In10SbP3As6 [P1] was studied in PBEsol, where its mixing enthalpy with respect to C2 In5P2As3 and C2 In5Sb2As3 equals 5.899 meV per atom.